Calculated properties

CaZrO₃ (space group Amm2); vdW-DF; hole mass (harmonic mean over directions) 1.624 m_e
MgIr2Sn2 (space group Pmmn); DFT-PBEsol; volume 18.6 Å³ per atom